Calculated properties

r2SCAN meta-GGA gives Zn substituting for Al (next to 3 P and 1 Sb) in Ga₃AlP₃Sb in P3m1, no. 156 (on 1 of 6 sublattice sites) (remark: doubtful) a total spin magnetic moment of the cell of 0.250 Bohr magnetons and a highest spin moment of any atom of 0.034 Bohr magnetons.
r2SCAN meta-GGA predicts that a neutral C monovacancy in RbLaSiC₄N₈ in I4̄, no. 82 (30 atoms per supercell) has a total spin magnetic moment of the cell of 2 Bohr magnetons and a highest spin moment of any atom of 0.674 Bohr magnetons.
GGA-PBEsol predicts that vanadium substituting for Bi in bismuth orthosilicate in I4̄3d, no. 220 (on 1 of 8 sublattice sites) has a total spin magnetic moment of the cell of 2 Bohr magnetons and a highest spin moment of any atom of 1.534 Bohr magnetons.
GGA-PBEsol predicts that a neutral Al vacancy (site 2 of 4) in Ga4Al4N7P in Cm (32-atom cell) (remark: doubtful: a label or description may not fit the structure that was computed) has a total spin magnetic moment of the cell of 0.361 Bohr magnetons and a highest spin moment of any atom of 0.156 Bohr magnetons.
optPBE-vdW gives Zn substituting for Nb in cation-ordered rocksalt lithium orthoniobate (on 1 of 4 sublattice sites) a total spin magnetic moment of the cell of 3 Bohr magnetons and a highest spin moment of any atom of 0.487 Bohr magnetons.
GGA-PBEsol predicts that Gd substituting for Sc in monoclinic wolframite scandium niobate (on 1 of 4 sublattice sites) has a total spin magnetic moment of the cell of 7 Bohr magnetons and a highest spin moment of any atom of 6.739 Bohr magnetons.
TASK gives a neutral Cd vacancy in CaCdPH in P63mc (32-atom cell) (remark: doubtful: the moment doesn't fit the electron count, so bands are partly filled on this k-mesh) a total spin magnetic moment of the cell of 1.549 Bohr magnetons and a highest spin moment of any atom of 0.195 Bohr magnetons.
HISS predicts that P substituting for S (next to 1 Mn and 2 Ni) in a sheet of MnNiS₄ (on 1 of 24 sublattice sites) has a total spin magnetic moment of the cell of 19 Bohr magnetons and a highest spin moment of any atom of 3.536 Bohr magnetons.
BLYP gives a neutral H interstitial in Cu2HgI4 in P-42m (28-atom cell) a total spin magnetic moment of the cell of 1 Bohr magnetons and a highest spin moment of any atom of 0.224 Bohr magnetons.
GGA-PBEsol gives O substituting for C (site 3 of 4) in 8H-silicon carbide in P6₃mc, no. 186 (3.12% O doping) (remark: doubtful: the moment doesn't fit the electron count, so bands are partly filled on this k-mesh) a total spin magnetic moment of the cell of 0.594 Bohr magnetons and a highest spin moment of any atom of 0.047 Bohr magnetons.
optB88-vdW gives Nb at a substitutional site in fcc nickel (on 1 of 27 sublattice sites) (remark: doubtful) a total spin magnetic moment of the cell of 11.9 Bohr magnetons.
r2SCAN+rVV10 gives Hf substituting for Ta in Y₃TaO₇ in Cmcm, no. 63 (on 1 of 4 sublattice sites) (remark: doubtful) a total spin magnetic moment of the cell of 0.389 Bohr magnetons and a highest spin moment of any atom of 0.157 Bohr magnetons.
GGA-PBEsol predicts that a neutral As monovacancy (site 1 of 4) in Ga₇P₃As₄ in Imm2, no. 44 (28 atoms per supercell) (remark: doubtful) has a total spin magnetic moment of the cell of 0.422 Bohr magnetons and a highest spin moment of any atom of 0.039 Bohr magnetons.
r2SCAN meta-GGA gives Cd substituting for In in InGaAlN₃ in Cc, no. 9 (on 1 of 6 sublattice sites) a total spin magnetic moment of the cell of 0.999 Bohr magnetons and a highest spin moment of any atom of 0.171 Bohr magnetons.
r2SCAN meta-GGA gives C substituting for N (next to 1 Mg, 2 Sc and 1 Sn) in MgScSnN₃ in Cc, no. 9 (on 1 of 24 sublattice sites) a total spin magnetic moment of the cell of 1 Bohr magnetons and a highest spin moment of any atom of 0.514 Bohr magnetons.
GGA-PBEsol gives Pd substituting for Al in rhombohedral lanthanum aluminate (on 1 of 8 sublattice sites) a total spin magnetic moment of the cell of 0.999 Bohr magnetons and a highest spin moment of any atom of 0.565 Bohr magnetons.
GGA-PBEsol gives a neutral Cl monovacancy (next to 3 Cd) in a sheet of MgCd₂Cl₆ (27 atoms per supercell) a total spin magnetic moment of the cell of 1 Bohr magnetons and a highest spin moment of any atom of 0.124 Bohr magnetons.
SCAN+rVV10 gives Sn substituting for Sc (site 3 of 3) in scandium(III) selenide in R3̄, no. 148 (on 1 of 16 sublattice sites) a total spin magnetic moment of the cell of 0.999 Bohr magnetons and a highest spin moment of any atom of 0.199 Bohr magnetons.
r2SCAN meta-GGA predicts that Hg substituting for In in CoNi₂InSb in P6̄m2, no. 187 (on 1 of 6 sublattice sites) (remark: doubtful) has a total spin magnetic moment of the cell of 4.678 Bohr magnetons.
r2SCAN+rVV10 predicts that Al substituting for Ge in La₂NiGeO₆ in C2/m, no. 12 (on 1 of 4 sublattice sites) (remark: not the ground state) has a total spin magnetic moment of the cell of 7 Bohr magnetons and a highest spin moment of any atom of 1.604 Bohr magnetons.
r2SCAN meta-GGA gives a neutral Ti-on-La antisite in LaYTiO₅ in P1, no. 1 (32 atoms per supercell) (remark: doubtful: the cell isn't fully relaxed) a total spin magnetic moment of the cell of 1 Bohr magnetons and a highest spin moment of any atom of 0.388 Bohr magnetons.
TASK predicts that Mn substituting for Li in lithium niobite in P6₃/mmc, no. 194 (25% Mn doping) has a total spin magnetic moment of the cell of 3.988 Bohr magnetons and a highest spin moment of any atom of 3.895 Bohr magnetons.
r2SCAN meta-GGA predicts that Bi substituting for W (5-fold site) in α-La₂W₂O₉ (on 1 of 4 sublattice sites) has a total spin magnetic moment of the cell of 1 Bohr magnetons and a highest spin moment of any atom of 0.527 Bohr magnetons.
r2SCAN meta-GGA predicts that a neutral K monovacancy (next to 6 K and 4 Tl) in KTl in Cmce, no. 64 (24 atoms per supercell) has a total spin magnetic moment of the cell of 1 Bohr magnetons and a highest spin moment of any atom of 0.050 Bohr magnetons.
rev-vdW-DF2 gives P substituting for S (site 1 of 2) in TaS₂H in R3m, no. 160 (on 1 of 14 sublattice sites) (remark: doubtful: the moment doesn't fit the electron count, so bands are partly filled on this k-mesh) a total spin magnetic moment of the cell of 0.541 Bohr magnetons and a highest spin moment of any atom of 0.099 Bohr magnetons.
TM gives a neutral Na monovacancy in sodium tetrabromogallate in Pnma, no. 62 (24 atoms per supercell) a total spin magnetic moment of the cell of 1.002 Bohr magnetons and a highest spin moment of any atom of 0.124 Bohr magnetons.
GGA-PBEsol predicts that vanadium substituting for Bi in R-phase bismuth ferrite (on 1 of 8 sublattice sites) has a total spin magnetic moment of the cell of 2 Bohr magnetons and a highest spin moment of any atom of 3.500 Bohr magnetons.
GGA-PBEsol gives P substituting for O (site 4 of 11) in Ca₅Ge₃O₁₁ in P1̄, no. 2 (on 1 of 22 sublattice sites) a total spin magnetic moment of the cell of 1 Bohr magnetons and a highest spin moment of any atom of 0.387 Bohr magnetons.
r2SCAN meta-GGA gives Sb substituting for Cd in NaCl-type cadmium sulfide (25% Sb doping) (remark: doubtful) a total spin magnetic moment of the cell of 0.352 Bohr magnetons and a highest spin moment of any atom of 0.098 Bohr magnetons.
GGA-PBEsol gives As substituting for S (next to 2 Hg and 2 Zn) in Cd2Hg2ZnS5 in I-4m2 (20% As) (remark: doubtful) a total spin magnetic moment of the cell of 0.100 Bohr magnetons and a highest spin moment of any atom of 0.041 Bohr magnetons.
r2SCAN+D3(BJ) gives S substituting for Br in Li₄CuNBr₂ in Immm, no. 71 (on 1 of 10 sublattice sites) a total spin magnetic moment of the cell of 1 Bohr magnetons and a highest spin moment of any atom of 0.120 Bohr magnetons.
TPSS gives Hf substituting for Ru in RuAl₂ in I4/mmm, no. 139 (on 1 of 9 sublattice sites) (remark: doubtful: the moment doesn't fit the electron count, so bands are partly filled on this k-mesh) a total spin magnetic moment of the cell of 0.629 Bohr magnetons and a highest spin moment of any atom of 0.199 Bohr magnetons.